r2SCAN+rVV10 gives one C atom on free-standing graphene with a divacancy whose 4 rim atoms are replaced by N and O in turn (remark: not checked against measurements) a further energy gain over its best ordinary site (at a site where it displaces an atom of the sheet, at coarser settings) of 4.02 eV.